Calculated properties

Crystal; Symmetry; Case; Theory; Remark; Surface energy [J/m2]
NaGaGeAs2; R3m; (10-14) surface; r2SCAN+rVV10; -; 0.58
(101) Ca₂LiOSb surface; P4/mmm; -; r2SCAN+rVV10; -; 0.89
(0001) Ir₂Si₃Te₃ surface; R-3; -; r2SCAN+rVV10; -; 1.11
(100) Co₂CrMgP₂ surface; P2₁/m; -; r²SCAN; -; 1.54
PbGe5O12; P-31m; (11-24) surface; r²SCAN; -; 1.14
ThSn2N; P4/nmm; (103) surface; r2SCAN+rVV10; -; 0.86
(102) HPSr₂ surface; P2₁/c; -; r2SCAN+rVV10; -; 0.65
(11-23) Mo₆W surface; R-3m; -; r2SCAN+D4; -; 3.65
(110) HfSi₂Zr surface; Amm2; -; r²SCAN; -; 1.62
(001) GeO₈Sn₃ surface; Immm; -; r²SCAN; -; 1.21
Y2Ni2O7; Fd-3m; (111) surface, no spin; r²SCAN; may be polar; 1.41
(110) Cu₂GeHgS₃Te surface; Cm; -; r2SCAN+rVV10; -; 0.52
(101) OsPtSb₂Zr₂ surface; P-4m2; -; GGA-PBEsol; may be polar; 1.69
(0001) BrCsK₈ surface; R3m; -; r2SCAN+rVV10; -; 0.15
(010) RuTcY surface; Cmcm; -; r²SCAN; -; 2.00
FeAl₃ (iron trialuminide); P4₂/mnm; (110) face, spin polarisation off; r²SCAN; -; 1.98